Simulation summary

Q: What does DFT (r2SCAN) give for MnCoGe [Ima2, No. 46]?
A: The DOS at the Fermi level is 0.29 per eV per atom.

Task: estimate the DFT (r2SCAN) result for La2Ge [Pnma, No. 62].
Answer: DOS at the Fermi level 0.67 per eV per atom

Q: What does DFT (r2SCAN) give for Sc4Ni2AlGe4 [C2/m, No. 12]?
A: The DOS at the Fermi level is 0.33 per eV per atom.

Q: What does DFT (r2SCAN) give for La6Pt3Ge [P2_1/m, No. 11]?
A: The DOS at the Fermi level is 0.95 per eV per atom.

Task: estimate the r2SCAN+rVV10 result for La2SiAs [Cmcm].
Answer: DOS at the Fermi level 0.45 per eV per atom

Q: What does DFT (r2SCAN) give for Ni3In2Te2 [R-3m, No. 166]?
A: The DOS at the Fermi level is 0.49 per eV per atom.

Q: What does DFT (r2SCAN) give for RhPdZnAl [P4mm, No. 99]?
A: The DOS at the Fermi level is 0.28 per eV per atom.

Task: estimate the DFT (r2SCAN) result for SmPdCd [P-62m, No. 189].
Answer: DOS at the Fermi level 0.70 per eV per atom